Computed values

Crystal  Space group  Case  Theory  Remark  Surface energy γ [J m-2]
(001) monoclinic Te11Se surface  C2, no. 5  slab thickness = 17.7 Å  r2SCAN  doubtful: it includes the strain energy of another functional's geometry  0.49